First-principles data

[DFT-r2SCAN] low-density amorphous InGaZnO4 (5.24 g/cm³), Ga atom (bonded to 4 O; 3.61 Å from the defect) at interstitial H (charge -1; as H on metal; nearest metals In at 1.7 Å, Ga at 2.7 Å, Zn at 3.0 Å, Zn at 3.3 Å and Ga at 3.5 Å) (remark: such values missed their lab check; a learned potential made the glass; usually not the lowest form at this charge): ⁷¹Ga NMR quadrupolar coupling parameter C_Q = -9.7 MHz, asymmetry parameter of the nuclear quadrupole interaction = 0.58